Calculated properties

r2SCAN+rVV10 predicts that Cu2GeSeS2 in Cc has a mass density of 4.98 g/cm³, an energy above the lowest-energy combination of other phases of 2 meV atom⁻¹ and a crystal binding energy relative to isolated atoms of 3.91 eV atom⁻¹.
r²SCAN gives MgNi<sub>3</sub>B<sub>2</sub> in P6<sub>4</sub>22 a mass density of 6.26 g/cm³, an energy above the lowest-energy combination of other phases of -118 meV atom⁻¹, a crystal binding energy relative to isolated atoms of 5.07 eV atom⁻¹ and an electronic density of states at the Fermi level N(E<sub>F</sub>) of 0.21 per eV per atom.
HSE06 gives Li<sub>2</sub>Ge<sub>2</sub>O<sub>5</sub> in Ccc2 an E<sub>form</sub> of -1.92 eV atom⁻¹.
r²SCAN gives the (10-1) surface of Na<sub>2</sub>Te<sub>2</sub>O<sub>5</sub> in C2/c a γ<sub>surf</sub> of 0.25 J m-2.
r2SCAN+rVV10 predicts that the (001) surface of Ge8Se7S in P-1 has a γ<sub>surf</sub> of 0.25 J m-2.
r²SCAN gives Pd<sub>6</sub>P in P2<sub>1</sub>/c an E<sub>form</sub> of -0.33 eV atom⁻¹.
r²SCAN gives BaCaGe in Pnma an E<sub>form</sub> of -0.72 eV atom⁻¹.
the study of a defect (r2SCAN, along one configuration coordinate) gives Mg replacing Sc (Mg<sub>Sc</sub>) in Sr<sub>2</sub>Sc<sub>2</sub>O<sub>5</sub> in C2/m a Huang-Rhys factor of the defect of 42.7 and a RT width of the acceptor PL band of 0.832 eV.